Computed values

[ωB97M-V/SMD//B3LYP-D4] the aqueous cleavage of the Si-O bond of Si(OH)2-O in the ring Si(OH)2O(SiH2O)3 (a cluster model of SiO2) by two HF, 3 further explicit waters, etchant at 1 mol/L, its parts already together, associative path (remark: this method missed its lab check): reactant complex (RC) electronic energy relative to infinitely separated reactants = -41.0 kJ/mol, TS1 electronic energy relative to the free reactants (Si-F bond forms) = -23.3 kJ/mol, relative electronic energy of the first intermediate (adduct, separated reactants = 0) = -28.7 kJ/mol, electronic energy of the second transition state (hydrogen transfer) with respect to the isolated reactants = -37.4 kJ/mol, electronic energy of the addition intermediate Int2 relative to the separated-reactant asymptote = -54.9 kJ/mol, electronic energy of the third TS with respect to the isolated reactants, Si-O bond cleavage coupled with transfer of 4 H = -3.6 kJ/mol
[DFT-LDA] perovskite-type KNbO3, (110) film at +2% biaxial strain, space group Cm, pseudocubic axes a ≤ b (remark: not checked against measurements; functionals give different space groups; one mode may be slightly unstable): lattice parameter a = 3.973 Å, b = 3.976 Å, lattice parameter c = 4.043 Å, cell volume per formula unit = 63.83 Å^3, mean angle subtended at a shared anion by adjacent octahedral cations = 172.1 degrees, maximum absolute deviation of the lattice angles α, β, γ from 90° = 2.0 degrees
[r2SCAN meta-GGA] amorphous multicomponent oxide with In, Ga and Zn cations in a mole ratio of 2:1:2, Ga atom (bonded to 4 O; 3.25 Å from the defect) at an O vacancy (charge +2; the missing O was bonded to 1 In, 1 Ga and 1 Zn; nearest metals Ga at 1.9 Å, Zn at 2.0 Å, In at 2.6 Å, Ga at 3.3 Å and Ga at 3.3 Å) (remark: not checked against measurements; a learned potential made the glass; includes a lasting rearrangement of the glass; without the cell's charged background, about 0.2 eV higher per unit of positive charge; with the core hole its sign may differ): initial-state Ga 1s binding energy relative to the average for gallium in the defect-free film = 0.30 eV, initial-state Ga 1s core-level binding energy shift relative to the same atom in the defect-free structure = -0.02 eV
[HSE06 on r2SCAN geometries] amorphous multicomponent oxide with In, Ga and Zn cations in a mole ratio of 10:1:1, O atom (bonded to 3 In; to 4 In without the defect; 1.73 Å from the defect) at an O vacancy (charge 0; the missing O was bonded to 3 In; nearest metals In at 2.1 Å, In at 2.2 Å, In at 2.8 Å, In at 3.6 Å and In at 3.6 Å) (remark: such values missed their lab check; a learned potential made the glass; it may ionize in a larger cell; includes a lasting rearrangement of the glass): ¹⁷O quadrupolar coupling constant C_Q = 5.11 MHz
[PBEsol ΔSCF on r2SCAN+rVV10 geometries] a-InGaZnO4 (6.9 OH/nm²), C atom (in C3H7AlO; bonded to 3 H and C; one of 2 alike) of the adsorbed product of the step O-H* + O-AlMe(OiPr)* → (O)2Al(OiPr)* + CH4 (earlier: AlMe2(OiPr) monomer binds at O-H and loses Me as CH4), coverage 0.86 per nm² (remark: its lab check passed, but had no case like this; one small patch, and a learned potential made the glass; the surface is metastable, as it has a lower form; the product may have lower forms): binding energy E_b of the carbon 1s level with respect to the vacuum level of the surface without adsorbates (calibrated to one measured line) = 289.63 eV
[GGA-PBEsol] single Cr adatom at an A step (with a square microfacet) of Al(111) (remark: the same calculation in r2SCAN+rVV10 missed its lab check on metal adatoms): atomic adsorption energy at the ascending step edge, relative to the free atom (negative if bound) = -3.295 eV
[r2SCAN ΔSCF on r2SCAN+rVV10 geometries] hydroxylated (0001) surface of α-Al2O3 with a bridging OH density of 15.3 nm⁻², Nb atom (bonded to 5 O, and to O of the surface) of intact adsorbed Nb(OEt)5, coverage 0.73 per nm² (remark: not checked against measurements; less sure for a transition metal in a compound): initial-state part of the Nb 3d5/2 shift (relative to Nb bonded to 5 O in gaseous Nb(OEt)5) = 0.34 eV
[HSE06 on r2SCAN+rVV10 geometries] Li-Si codoped zincblende AlN with 8.33% and 16.7% of the cations replaced, respectively, stress-free, one quasi-random Al36Si8Li4N48 cell (remark: not checked against measurements): relative energy with respect to the wurtzite phase = 90.9 meV per formula unit
[RPBE on rescaled r2SCAN geometries] HfN in Fm-3m, free-standing 0.43 nm diameter [110] nanowire, 4 atoms per repeat, as Hf2N2: theoretical band gap = 0.39 eV; vs measured: undoped HfN (Fm-3m): band gap 0 eV (a metal, no gap)
[harmonic transition-state theory on optB88-vdW//rev-vdW-DF2] Si2H6* scission to SiH3SiH2* + H* over Ni-terminated δ-phase Ni2Si (100) (lattice axes b < a < c) carrying 2.9 preadsorbed PF3 per nm², 1.05 nm² cell (remark: the same calculation in rev-vdW-DF2 missed its lab check on clean surfaces' barriers; the layer rearranges into a higher form than its reference, and a lower one may exist; it may split as it lands): log10 of the forward rate coefficient in s⁻¹ at 200 °C = 12.9, log10 of the forward rate coefficient in s⁻¹ at 300 °C = 12.9, log10 of the forward rate coefficient in s⁻¹ at 400 °C = 13.0
[harmonic transition-state theory on rev-vdW-DF2] NH3* + I* → NH2* + HI* on Mo(321) predosed to 6.3 I per nm², 1.11 nm² cell (remark: this method missed its lab check on clean surfaces' barriers; an adsorbed state may be short-lived): log10 of the backward rate constant in site⁻¹ s⁻¹ at 300 °C and unit coverages = 6.2
[GGA-PBEsol] wurtzite GaN in P63mc, Pd on Ga's site, neutral, 3 unpaired electrons: on-site force constant of Pd along the softest direction = 10.4 eV/Å², intermediate principal on-site spring constant k_mid of palladium = 10.4 eV/Å², Pd self-force constant along the stiffest principal axis = 11.0 eV/Å²
[PBEsol on HSE06 geometries] MgO in No. 225, point defect Li_Mg, charge 0, spin 1/2, about C4v symmetry, nucleus: O with 6 Mg at 2.08 to 2.14 Å, 2.94 Å from the atom with the most spin, mean of 4 alike (remark: HSE06, which gave the structure, may spread the hole too far): isotropic ¹⁷O HFCC = -1.07 MHz, ¹⁷O dipolar hyperfine coupling T (A∥ = a_iso + 2T) = -5.69 MHz, ¹⁷O quadrupolar coupling constant C_Q = -0.66 MHz, spin density integrated over the atom's Voronoi cell = 0.036 electrons
[TASK] aluminum vacancy near the Al2O3/Al0.25Ga0.75N(0001) interface, 6.0 Å into the Al0.25Ga0.75N from interface 1, the Ga face, (0001), of Al0.25Ga0.75N against Al2O3, at a site bonded to 4 N (remark: one site in one model; the same calculation in HSE06 missed its lab check): E_t − E_v (0/-1), Al0.25Ga0.75N = 1.07 eV, E_t − E_v (-1/-2), Al0.25Ga0.75N = 1.53 eV, E_t − E_v (-2/-3), Al0.25Ga0.75N = 1.98 eV
[r2SCAN ΔSCF on r2SCAN+rVV10 geometries] bare Ta(110), C atom (bonded to 3 H and Si; one of 3 alike) of intact adsorbed SiMe3(NMe2), coverage 0.81 per nm² (remark: not checked against measurements; the hole is probably overscreened in this small cell; a charge-transfer final state, so the main line may lie higher): core-level C 1s binding-energy shift (relative to C bonded to 3 H and Si in gaseous SiMe3(NMe2), after adding the adsorbate-free surface's work function) = 0.52 eV, C 1s final-state shift relative to C bonded to 3 H and Si in gas-phase DMATMS (vacuum-referenced by adding the adsorbate-free surface's work function) = -1.38 eV
[binary-encounter-Bethe (BEB) theory on Hartree-Fock orbitals with an ωB97M-V threshold] gaseous Si2Me6, name: hexamethyldisilane (remark: this method missed its lab check): peak total electron-impact ionisation cross-section = 24.2 Å²